First-principles data

* BaGe₂Ni₃ [C2/m]: HSE06 calculated bandgap 0.00 eV
* F₈I₂Pb₅ [R3m]: HSE06 calculated bandgap 3.73 eV
* Co4Zn [I4/m]: r²SCAN calculated bandgap 0.00 eV
* IrNi₂Se₄ [Imma]: HSE06 calculated bandgap 0.00 eV
* Sm₂Te₅ [Cmcm]: r2SCAN+rVV10 (remark: 4f levels left out) calculated bandgap 0.00 eV
* C₁₉H₂₀Ru [P1̄]: HSE06 calculated bandgap 3.21 eV
* CuC₄N₂H₄Cl₂ [C2/m]: r2SCAN+rVV10 calculated bandgap 1.40 eV
* Ca4CuAl3 [Pmm2]: r²SCAN calculated bandgap 0.00 eV
* calcium magnesium orthosilicate (CaMgSiO₄) [Pnma]: HSE06 calculated bandgap 6.66 eV
* BaCaZn [I4mm]: r²SCAN calculated bandgap 0.00 eV
* PaRb₃S₆Sr₂ [C2/m]: HSE06 calculated bandgap 3.46 eV
* AgO₈ScW₂ [P1]: r²SCAN calculated bandgap 2.27 eV
* AgMnSe₄Zn₂ [I4̄2m]: r²SCAN calculated bandgap 0.00 eV
* K₃NiO₆Pd₂ [C2/m]: HSE06 calculated bandgap 0.71 eV
* Cu₂O₁₀P₂Pu [C2/m]: HSE06 calculated bandgap 3.14 eV
* F₄ORb₂V [Pna2₁]: r2SCAN+U calculated bandgap 2.38 eV